Computed values

When the (111) facet of B2 RhBe (terminated by half a layer of Rh, with Be beneath) is calculated with DFT (r2SCAN), the E_surf is 2.8 J/m^2.
We ran DFT (r2SCAN) on the (110) surface of Ta2Ge (I4/mcm) (ending in half a plane of Ge over Ta) and found that its E_surf is 2.6 J/m^2.
We ran DFT (r2SCAN) on the (112) surface of Rh2TiAl (I4/mmm) (ending in Rh2TiAl over Rh2TiAl) and found that its E_surf is 1.9 J/m^2.
When the (102) facet of YAgSb2 (No. 129) (AgSb-terminated, with Y beneath) is calculated with DFT (r2SCAN), the E_surf is 0.7 J/m^2.
When the (001) facet of K3BS3 (No. 14) (K-terminated, with KS beneath) is calculated with r2SCAN+rVV10, the E_surf is 0.2 J/m^2.
We ran r2SCAN+rVV10 on the (001) facet of orthorhombic CuGeO3 (O-terminated, with Ge and 2 O beneath) and found that its E_surf is 0.4 J/m^2.
When the (001) facet of InSe2 (No. 12) (Se-terminated, with In beneath) is calculated with r2SCAN+rVV10, the E_surf is 0.1 J/m^2.
When the (110) facet of AlTi3N4 (No. 221) (terminated by half a layer of Ti2N2, with AlTiN2 beneath) is calculated with DFT (r2SCAN), the E_surf is 2.2 J/m^2.
Measurements on the (10-14) surface of CaCO3 (R-3c) find a surface energy of 0.23 J/m² (calcite, single crystal, (10-14) face, cleavage). When the (10-14) facet of calcite (CaCO3) (O-terminated, with CaCO beneath) is calculated with DFT (r2SCAN), the E_surf is 0.5 J/m^2.
We ran DFT (r2SCAN) on the (001) surface of Ni5Pt2 (C2/m) (ending in Ni over Ni and Pt) and found that its E_surf is 2.4 J/m^2.
We ran DFT (r2SCAN) on the (111) surface of L12 ScIr3 (Pm-3m) (ending in ScIr3 over ScIr3) and found that its E_surf is 2.2 J/m^2.
We ran DFT (r2SCAN) on the (110) facet of SmOs4B4 (No. 86) (terminated by half a layer of Sm, with B beneath) and found that its E_surf is 2.3 J/m^2.
We ran DFT (r2SCAN) on the (100) surface of Mg2TaN3 (Cmc21) (ending in Mg over N) and found that its E_surf is 1.3 J/m^2.
When the (101) facet of SrCu4Sn2 (No. 140) (Cu-terminated, with Sn beneath) is calculated with DFT (r2SCAN), the E_surf is 1.0 J/m^2.
We ran DFT (r2SCAN) on the (100) surface of Na2UO4 (Pbam) (ending in O over O and Na) and found that its E_surf is 0.6 J/m^2.
When the (001) facet of barytocalcite BaCa(CO3)2 (O-terminated, with C beneath) is calculated with DFT (r2SCAN), the E_surf is 0.6 J/m^2.
We ran r2SCAN+rVV10 on the (0001) facet of TlBiTe2 (No. 166) (terminated by half a layer of Tl, with Te beneath) and found that its E_surf is 0.3 J/m^2.
We ran DFT (r2SCAN) on the (010) facet of Ag2O3 (No. 43) (O-terminated, with Ag beneath) and found that its E_surf is 1.2 J/m^2.
When the (001) facet of Ca3Au3In (No. 62) (CaAu-terminated, with Au beneath) is calculated with DFT (r2SCAN), the E_surf is 0.8 J/m^2.
When the (110) surface of Cd4OS3 (Pmn21) (ending in S over Cd and S) is calculated with DFT (r2SCAN), the E_surf is 0.5 J/m^2.
When the (0001) facet of SrZrAs2 (No. 166) (terminated by half a layer of Sr, with As beneath) is calculated with r2SCAN+rVV10, the E_surf is 1.4 J/m^2.
When the (10-11) surface of D019 MoRh3 (P63/mmc) (ending in 2 Rh over MoRh) is calculated with DFT (r2SCAN), the E_surf is 2.9 J/m^2.
When the (001) facet of Tl3SbS4 (No. 2) (Tl-terminated, with S beneath) is calculated with r2SCAN+rVV10, the E_surf is 0.3 J/m^2.
We ran r2SCAN+U on the (010) surface of K2Fe(SO4)F3 (Pbcn) (ending in 2 O over S, 2 O, 2 K, F and 2 F) and found that its E_surf is 0.4 J/m^2.
When the (001) facet of YMg2Pd (No. 63) (Mg-terminated, with YPd beneath) is calculated with DFT (r2SCAN), the E_surf is 1.0 J/m^2.
We ran DFT (r2SCAN) on the (101) facet of NdRh3Si2 (No. 74) (terminated by half a layer of Rh, with 2 Si beneath) and found that its E_surf is 1.8 J/m^2.
We ran DFT (r2SCAN) on the (011) facet of orthorhombic Y2W3O12 (No. 60) (terminated by 2 O (out of 3 O), with W (out of WO), O (out of WO), O, O, O, O, O (out of 3 O), O, Y2W2, 6 O, Y2W2, O, 3 O, O, O, O, O, WO, WO, O, O, O, O, 3 O and O beneath) and found that its E_surf is 0.6 J/m^2.
When the (100) facet of Zn2Ge3O8 (No. 212) (terminated by half a layer of Zn, with Ge3O8, 2 Zn, Ge3O8, 2 Zn, Ge3O8 and 2 Zn beneath) is calculated with DFT (r2SCAN), the E_surf is 1.2 J/m^2.
When the (100) facet of R-Nb2O5 (O-terminated, with NbO beneath) is calculated with DFT (r2SCAN), the E_surf is 0.8 J/m^2.
We ran DFT (r2SCAN) on the (100) facet of ScIrGe (No. 62) (Sc-terminated, with Ir beneath) and found that its E_surf is 1.9 J/m^2.
We ran DFT (r2SCAN) on the (100) facet of Zr2Pd3Cu (No. 99) (terminated by half a layer of ZrPd2, with ZrPdCu beneath) and found that its E_surf is 2.2 J/m^2.
We ran DFT (r2SCAN) on the (103) facet of Th2N2Te (No. 139) (N-terminated, with Th2Te beneath) and found that its E_surf is 0.9 J/m^2.